First-principles data

At the r2SCAN level, the (11-20) facet of Mg2N2Sr [P-3m1] (7.3 Å thick film) (remark: doubtful: it includes the strain energy of another functional's geometry) shows a specific surface energy of 1.45 J/m².

According to r2SCAN, the (100) surface of rutile VO2 [P42/mnm] (6.9 Å film) (remark: doubtful: it includes the strain energy of another functional's geometry) has a specific surface energy of 0.82 J/m².

At the PBEsol+D3(BJ) level, the (111) surface of Cs2SnI6 [Fm-3m] (6.7 Å film) (remark: doubtful: it includes the strain energy of another functional's geometry) shows a specific surface energy of 0.19 J/m².

According to PBE, the (111) facet of fluorite-type cobalt disilicide (15.3 Å thick film) (remark: doubtful: it includes the strain energy of another functional's geometry) has a specific surface energy of 1.52 J/m².

At the PBE+D3 level, the (110) facet of Rb2Se3 [Cmc2_1] (6.2 Å thick film) (remark: doubtful: it includes the strain energy of another functional's geometry) shows a specific surface energy of 0.35 J/m².

At the r²SCAN+rVV10 level, the (100) surface of PdNiSi2 [Pmn21] (10.1 Å film) shows a specific surface energy of 1.90 J/m².

According to PET-MAD-S 1.6 (machine-learned potential), the (100) surface of BiF3 [Pnma] (9.8 Å film) has a specific surface energy of 0.56 J/m².

According to r2SCAN, the (100) facet of BIn2Sb3 [Imm2] (6.3 Å thick film) (remark: doubtful: it includes the strain energy of another functional's geometry) has a specific surface energy of 0.46 J/m².

According to PBEsol, the (100) facet of BaCdFP [P4/nmm] (8.6 Å thick film) has a specific surface energy of 0.70 J/m².

According to WC, the (001) facet of Al2Co [I4/mmm] (4.1 Å thick film) (remark: doubtful: it includes the strain energy of another functional's geometry) has a specific surface energy of 1.65 J/m².

At the PET-OMat-S (machine-learned potential) level, the (110) facet of fcc cobalt (4.9 Å thick film) shows a specific surface energy of 2.47 J/m². Experimentally, Co (Fm-3m) has a mean surface energy of 2.282 J/m² (high temperature, near melting point).

At the LDA level, the (110) facet of 3C-gallium phosphide (11.5 Å thick film) (remark: doubtful: it includes the strain energy of another functional's geometry) shows a specific surface energy of 1.01 J/m². As measured, the (110) surface of GaP (F-43m) has a surface energy of 0.94 J/m² ((110) face, fracture energy, fracture experiments).

According to LDA, the (101) facet of CoNiSi4 [P4/mmm] (6.2 Å thick film) (remark: doubtful: it includes the strain energy of another functional's geometry) has a specific surface energy of 1.59 J/m².

At the PBE level, the (010) facet of Se4TaV [Cmmm] (8.9 Å thick film) shows a specific surface energy of 0.14 J/m².

According to PBEsol, the (100) facet of CdSe5Zn4 [I-4m2] (6.1 Å thick film) has a specific surface energy of 0.42 J/m².

According to LDA, the (110) facet of AgAl2Cu [Pmmm] (8.2 Å thick film) (remark: doubtful: it includes the strain energy of another functional's geometry) has a specific surface energy of 1.31 J/m².

According to r2SCAN, the (001) facet of B20 osmium monosilicide (7.2 Å thick film) has a specific surface energy of 2.77 J/m².

At the PBE level, the (001) facet of B27 titanium monosilicide (9.9 Å thick film) (remark: doubtful: it includes the strain energy of another functional's geometry) shows a specific surface energy of 2.42 J/m².

At the PBE level, the (11-20) facet of barium disilicide [P6/mmm] (16.4 Å thick film) (remark: doubtful: it includes the strain energy of another functional's geometry) shows a specific surface energy of 0.28 J/m².

According to r2SCAN, the (11-20) facet of Pb5S3Se2 [R-3m] (6.3 Å thick film) has a specific surface energy of 0.59 J/m².

At the PBEsol level, the (11-20) surface of CoAgSi4 [R-3m] (7.6 Å film) shows a specific surface energy of 1.18 J/m².

At the LDA level, the (11-20) surface of Si3C [R3m] (8.2 Å film) (remark: doubtful: it includes the strain energy of another functional's geometry) shows a specific surface energy of 1.15 J/m².

According to PBEsol, the (111) facet of bcc molybdenum (12.8 Å thick film) (remark: doubtful: it includes the strain energy of another functional's geometry) has a specific surface energy of 3.39 J/m². In experiments on Mo (Im-3m), the mean surface energy is 1.96 J/m² (solid-vapor, at the melting point).

According to SevenNet-l3i5 (machine-learned potential), the (111) facet of γ-nickel (14.0 Å thick film) has a specific surface energy of 1.94 J/m². As measured, Ni (Fm-3m) has a mean surface energy of 2.28 J/m².